At the HISS level, interstitial C near the interface of SiO2 on Si(001) (model 2) (1.3 Å into the Si from interface 1, bonded to 3 Si at charge +1, bonded to 3 Si at charge -2, Fermi level at the VBM of Si, against graphite) (remark: one site in one model; includes a wider rearrangement of the stack; the defect moves or rebonds away from this site; not checked against measurements) shows a ΔEf, charge state +1 of 2.10 eV.
At the optB88-vdW//rev-vdW-DF2 level, CH3CH2O adsorbed on Ir(111) precovered with 7.8 Cl per nm² (1.03 nm² cell) (remark: the same calculation in rev-vdW-DF2 missed its lab check on clean surfaces; the layer rearranges into a higher form than its reference, and a lower one may exist; the search may have missed a lower arrangement of the layer) shows a formation energy (gas-phase references: CH₄, H₂O, H₂) of 1.94 eV and a ΔE_ads relative to the clean surface (positive = weaker adsorption) of 0.54 eV.
According to RPBE//rev-vdW-DF2, H adatom on Si-terminated tetragonal MoSi₂(112) at a CO precoverage of 9.7 nm⁻² (1.24 nm² cell) (remark: the same calculation in rev-vdW-DF2 missed its lab check on clean surfaces; the surface itself rearranges; the layer rearranges into a lower form than its reference; may include a further rebuilding of the surface) has a ΔEf (vs. H₂(g)) of 1.72 eV and a ΔE_ads relative to the clean surface (positive = weaker adsorption) of 2.19 eV.
According to optB88-vdW//rev-vdW-DF2, CH₃CO adsorbed on the Rh (100) facet (remark: the same calculation in rev-vdW-DF2 missed its lab check) has a formation energy (gas-phase references: CH₄, H₂O, H₂) of 1.01 eV.
According to RPBE//rev-vdW-DF2, atomic H adsorbed on Si-terminated C54-TiSi2(111) precovered with 17.6 H per nm² (1.36 nm² cell) (remark: the same calculation in rev-vdW-DF2 missed its lab check on clean surfaces; the surface itself rearranges; the layer has a lower arrangement that the search missed; the search may have missed a lower arrangement of the layer; may include a further rebuilding of the surface) has a ΔEf (vs. H₂(g)) of -0.07 eV and a ΔE_ads relative to the clean surface (positive = weaker adsorption) of 0.05 eV.
According to DFT-r2SCAN, a Ge vacancy near the interface of pseudomorphic Ge on Si(001) (5.1 Å into the Ge from interface 1, at a site bonded to 4 Ge, Fermi level at the VBM of Ge, against Ge) (remark: one site in one model; not checked against measurements) has a ΔEf, charge state 0 of 1.62 eV, a ΔEf, charge state -1 of 1.50 eV and a ΔEf, charge state -2 of 1.58 eV.
According to r2SCAN+rVV10//rev-vdW-DF2, atomic H adsorbed on Al-terminated θ-CuAl2(001) precovered with 16.4 H per nm² (1.46 nm² cell) (remark: the same calculation in rev-vdW-DF2 missed its lab check on clean surfaces; the surface itself rearranges; the search may have missed a lower arrangement of the layer; may include a further rebuilding of the surface) has a ΔEf (vs. H₂(g)) of 0.10 eV and a ΔE_ads relative to the clean surface (positive = weaker adsorption) of 0.17 eV.
At the DFT-r2SCAN level, H_i near the nitrided SiO₂/4H-SiC(11-20) interface (2.1 Å into the amorphous SiO2 from interface 1, bonded to 1 N at charge +1, bonded to 1 Si at charge -1, Fermi level at the VBM of 4H-SiC, against H2 molecules) (remark: one site in one model; its rebonding leaves an atom further out short of a bond; not checked against measurements) shows a ΔEf, charge state 0 of 1.96 eV.
At the r2SCAN+rVV10 level, the O interstitial near the amorphous HfO₂/monolayer WSe₂ interface (6.8 Å into the amorphous HfO2 from interface 2, bonded to 2 Hf + 1 O at charge 0, bonded to 3 Hf at charge -2, Fermi level at the VBM of monolayer WSe2, against O2 molecules) (remark: one site in one model; not checked against measurements) shows a ΔEf, charge state 0 of 0.60 eV.
At the RPBE//rev-vdW-DF2 level, Hf(NH2)CpCl3 adsorbed on Hf/N-terminated HfN(100) (remark: the same calculation in rev-vdW-DF2 missed its lab check) shows a formation energy w.r.t. Hf(s) + CH₄(g) + HCl(g) + NH₃(g) + H₂(g) of -1.34 eV.
At the RPBE//rev-vdW-DF2 level, SiHCl₂ adsorbed on Br-precovered (7.4 nm⁻²) Si-terminated Mo₃Si(110) (1.35 nm² cell) (remark: the same calculation in rev-vdW-DF2 missed its lab check on clean surfaces; an adsorbed state may be short-lived) shows a formation energy (gas-phase references: HCl, SiH₄, H₂) of 0.70 eV and a ΔE_ads relative to the clean surface (positive = weaker adsorption) of 2.72 eV.
At the rev-vdW-DF2 level, CH₂C(CH₂)NCHC adsorbed on the Si-terminated NiSi₂(111) surface precovered with 15.6 Si atoms/nm² (1.15 nm² cell) (remark: this method missed its lab check on clean surfaces; the surface itself rearranges) shows a formation energy (gas-phase references: CH₄, NH₃, H₂) of 6.62 eV and a ΔE_ads relative to the clean surface (positive = weaker adsorption) of 0.55 eV.
At the rev-vdW-DF2 level, CHCHCH adsorbed on Al/Cu-terminated η2-CuAl(001) (axes b < c < a) (remark: this method missed its lab check) shows a ΔEf [CH₄(g)/H₂(g) reference] of 3.18 eV.
At the HISS level, an O vacancy near the interface of SiO2 on Si3N4 (model 2) (5.4 Å into the amorphous SiO2 from interface 1, at a site bonded to 2 Si, Fermi level at the VBM of amorphous Si3N4, against O2 molecules) (remark: one site in one model; not checked against measurements) shows a ΔEf, charge state 0 of 5.60 eV.
At the optB88-vdW//rev-vdW-DF2 level, N(CH₃)₂ adsorbed on C-precovered (5.9 nm⁻²) Si-terminated NbSi₂(10-12) (1.53 nm² cell) (remark: the same calculation in rev-vdW-DF2 missed its lab check on clean surfaces; the surface itself rearranges; the layer rearranges into a lower form than its reference; the search may have missed a lower arrangement of the layer; the layer is metastable) shows a formation energy (gas-phase references: CH₄, NH₃, H₂) of 1.13 eV and a ΔE_ads relative to the clean surface (positive = weaker adsorption) of 0.63 eV.
At the DFT-r2SCAN level, interstitial C near the interface of amorphous HfO2 on amorphous InGaZn4O7 (0.4 Å into the amorphous HfO2 from interface 2, bonded to 3 O at charge +4, bonded to 2 O + 1 Zn at charge +2, Fermi level at the VBM of amorphous InGaZn4O7, against graphite) (remark: one site in one model; not checked against measurements) shows a ΔEf, charge state +2 of -1.32 eV.
At the rev-vdW-DF2 level, atomic H adsorbed on Al/Ni-terminated NiAl(110) precovered with 2.4 acac per nm² (1.64 nm² cell, acac: acetylacetonate) (remark: this method missed its lab check on clean surfaces; the layer rearranges into a lower form than its reference) shows a ΔEf (vs. H₂(g)) of -0.40 eV.
At the HISS level, O_i in the interfacial region of HfSiO₄ on Si(001) (0.5 Å into the Si from interface 2, the lower (001) face of Si against HfSiO4, bonded to 2 Si at charge 0, Fermi level at the VBM of Si, against O2 molecules) (remark: one site in one model; not checked against measurements) shows a ΔEf, charge state 0 of -4.61 eV.
At the DFT-r2SCAN level, an O vacancy near the interface of Al2O3 on As-terminated GaAs(001) (1.8 Å into the amorphous Al2O3 from interface 1, the upper As-terminated (001) face of GaAs against Al2O3, at a site bonded to 3 Al, Fermi level at the VBM of GaAs, against O2 molecules) (remark: one site in one model; not checked against measurements) shows a ΔEf, charge state 0 of 6.28 eV and a ΔEf, charge state -1 of 7.51 eV.
According to DFT-r2SCAN, near-interface O interstitial in the o-Hf₀.₅Zr₀.₅O₂(100)/a-SiO₂ stack (4.4 Å into the amorphous SiO2 from interface 1, bonded to 2 Si at charge 0, bonded to 2 Si at charge -2, Fermi level at the VBM of orthorhombic Hf0.5Zr0.5O2, against O2 molecules) (remark: one site in one model; the defect moves or rebonds away from this site; not converged with the cell's size; its depth differs with its charge; not checked against measurements) has a ΔEf, charge state -2 of 6.89 eV.
At the r2SCAN+rVV10//rev-vdW-DF2 level, CH₂ adsorbed on Si-terminated tetragonal WSi₂(112) precovered with 4.8 CH₃ per nm² (1.24 nm² cell) (remark: the same calculation in rev-vdW-DF2 missed its lab check on clean surfaces) shows a ΔEf [CH₄(g)/H₂(g) reference] of 0.93 eV.
According to optB88-vdW//rev-vdW-DF2, CH₃O on CO-precovered Mo(110) (7.1 CO/nm²) (1.12 nm² cell) (remark: the same calculation in rev-vdW-DF2 missed its lab check on clean surfaces) has a formation energy (gas-phase references: CH₄, H₂O, H₂) of -0.69 eV and a ΔE_ads relative to the clean surface (positive = weaker adsorption) of -0.06 eV.
At the optB88-vdW//rev-vdW-DF2 level, O atom on the mixed Al/Ir-terminated IrAl(110) surface carrying 11.7 extra Al per nm² (1.02 nm² cell) (remark: the same calculation in rev-vdW-DF2 missed its lab check on clean surfaces) shows a ΔEf [H₂O(g)/H₂(g) reference] of -2.30 eV and a ΔE_ads relative to the clean surface (positive = weaker adsorption) of -1.78 eV.
At the HISS level, a Ga vacancy near the interface of pseudomorphic Al0.5Ga0.5N on GaN(0001) (1.0 Å into the Al0.5Ga0.5N from interface 2, the N face, (000-1), of GaN against Al0.5Ga0.5N, at a site bonded to 4 N, Fermi level at the VBM of GaN, against α-Ga) (remark: one site in one model; the defect moves or rebonds away from this site; a hybrid's energy for a metal is a doubtful reference; not checked against measurements) shows a ΔEf, charge state +4 of 5.16 eV, a ΔEf, charge state +3 of 5.53 eV and a ΔEf, charge state +2 of 6.78 eV.
According to r2SCAN+rVV10//rev-vdW-DF2, CH₂C(N)NC on Al/Ru-terminated RuAl(110) (remark: the same calculation in rev-vdW-DF2 missed its lab check; the slab's lower magnetic state isn't used) has a formation energy (gas-phase references: CH₄, NH₃, H₂) of 4.58 eV.
At the DD-PBE0 level, F on O's site in amorphous In-Ga-Zn oxide (In:Ga:Zn = 5:1:3) (at an O site originally bonded to Zn at 1.99 Å, In at 2.08 Å, Zn at 2.12 Å, In at 2.19 Å, Fermi level at the conduction band minimum, against ½F2 and ½O2) (remark: a learned potential made the glass; not checked against measurements; one site in one model; may include the glass's own relaxation) shows a ΔEf (charge +1) of -0.90 eV.
At the DFT-HSE06 level, interstitial Cl near the interface of amorphous Al2O3 on amorphous InGa3Zn2O8 (1.3 Å into the amorphous InGa3Zn2O8 from interface 2, bonded to 1 Ga + 1 In + 1 Zn at charge +1, bonded to 1 Ga + 1 Zn at charge -1, Fermi level at the VBM of amorphous InGa3Zn2O8, against Cl2 molecules) (remark: one site in one model; includes a wider rearrangement of the stack; the defect moves or rebonds away from this site; not converged with the cell's size; not checked against measurements) shows a ΔEf, charge state +1 of -0.72 eV.
According to DFT-HSE06, interstitial H in amorphous In-Ga-Zn-O with an In:Ga:Zn atomic ratio of 1:1:4 (mean over 5 sites with 1 In + 2 Zn around the hydroxyl's O, Fermi level at the conduction band minimum, against ½H2) (remark: a learned potential made the glass; not checked against measurements) has a ΔEf (charge +1) of -0.67 eV.
According to HISS, O_i near Al₂O₃/As-terminated In₀.₅Ga₀.₅As(001) (0.2 Å into the In0.5Ga0.5As from interface 1, the upper As-terminated (001) face of In0.5Ga0.5As against Al2O3, bonded to 1 Al + 1 As at charge +2, bonded to 1 Al + 1 As at charge 0, Fermi level at the VBM of In0.5Ga0.5As, against O2 molecules) (remark: one site in one model; includes a wider rearrangement of the stack; not checked against measurements) has a ΔEf, charge state +1 of -2.86 eV and a ΔEf, charge state 0 of -2.89 eV.
At the DFT-r2SCAN level, hydrogen interstitial close to the amorphous Y₂O₃/amorphous SiO₂ interface (2.0 Å into the amorphous SiO2 from interface 1, bonded to 1 O at charge +1, bonded to 1 Si at charge -1, Fermi level at the VBM of amorphous Y2O3, against H2 molecules) (remark: one site in one model; includes a wider rearrangement of the stack; not converged with the cell's size; not checked against measurements) shows a ΔEf, charge state -1 of 2.46 eV.
According to RPBE//rev-vdW-DF2, CH₂CH₂I on CH₂CHCH₂-precovered Ru(0001) (2.9 CH₂CHCH₂/nm²) (1.02 nm² cell) (remark: the same calculation in rev-vdW-DF2 missed its lab check on clean surfaces; an adsorbed state may be short-lived) has a formation energy (gas-phase references: CH₄, HI, H₂) of 3.03 eV.
According to DFT-r2SCAN, H_i in the interfacial region of GeO₂ on Ge(111) (1.5 Å into the amorphous GeO2 from interface 1, bonded to 1 O at charge +1, bonded to 1 O at charge -1, Fermi level at the VBM of Ge, against H2 molecules) (remark: one site in one model; not checked against measurements) has a ΔEf, charge state +1 of 0.00 eV.